Computed values

We ran r2SCAN+rVV10 on the etch step *YF2 + HCl(g) → *YF2-Cl + H (on 1 O) (HCl splitting its H-Cl bond) on fluorinated bixbyite Y2O3(111), with 3.1 bridging F per nm² (1.94 nm² cell) and found that its vacuum-aligned HOMO level of the starting slab is -6.08 eV, its lowest unoccupied level of the slab relative to the vacuum level before reaction is -1.84 eV and its dipole change Δμ per cell along the outward surface normal (adsorbed-product state minus starting surface) is -0.59 e Å.
When beta′-AgZn in Pm-3m (averaged over orientations, single crystal with fully diffuse surfaces) is calculated with r2SCAN + spin-orbit coupling + a Boltzmann size-effect model (remark: not checked against measurements; its bulk resistivity comes from a calculation that missed its lab check), the 295 K resistivity of a square nanowire, 5 nm × 5 nm cross-section is 21.4 micro-ohm cm, the 295 K resistivity of a square nanowire, 10 nm × 10 nm cross-section is 13.4 micro-ohm cm, the 295 K resistivity of a square nanowire, 20 nm × 20 nm cross-section is 9.29 micro-ohm cm and the 295 K resistivity of a square nanowire, 50 nm × 50 nm cross-section is 6.87 micro-ohm cm.
We ran r2SCAN on layered hexagonal (held flat) AlN with Y on 50% of the cation sites (stress-free, one quasi-random Al24Y24N48 cell) (remark: the same calculation in HSE06 missed its lab check) and found that its theoretical electronic band gap (counting any defect levels) is 1.61 eV.
When the gas-phase reaction InMe3(thf) → InMe3 + THF (thf: tetrahydrofuran) is calculated with CCSD(T)//PBE0-D3(BJ), the bond dissociation enthalpy (BDE) at 298 K is 60.0 kJ/mol.
When Ge(100)-(2×1) with one H on each dimer atom and adsorbed CF2 (coverage 0.78 per nm², reacted: CHF2 (with H from the surface, on Ge)) is calculated with rev-vdW-DF2//r2SCAN+rVV10 (remark: not checked against measurements; other products may be lower), the E_ads for reactive adsorption from the gas phase (negative if exothermic) is -2.57 eV.
We ran r2SCAN on a Be_i center in bixbyite diindium trioxide in Ia-3 (in the lowest form on its migration path) (remark: a rival form or path lies close; not checked against measurements) and found that its relaxation volume at charge +2, Fermi level at the top of the valence band is 11.6 Å³ and its relaxation volume in charge state +2 with the Fermi level at the conduction band minimum is 22.4 Å³.
When As on B's site in zinc-blende BP in F-43m (neutral) is calculated with HSE06 (partly with r2SCAN force constants) + T-matrix and Boltzmann transport (remark: the same calculation in r2SCAN missed its lab check; rough, as its electronic state depends on the k-points; the force constants are rough), the threshold defect concentration (10% decrease in lattice thermal conductivity κ_lat, 300 K) is 1.3e+18 cm⁻³ and the threshold defect concentration (50% decrease in lattice thermal conductivity κ_lat, 300 K) is 2.5e+19 cm⁻³.
We ran B3LYP-D4/C-PCM on aqueous Ge(SiH3)3-SiH3 (before any attack on the bond shown by the dash) and found that its length of the Ge–Si bond to the leaving group is 2.390 Å.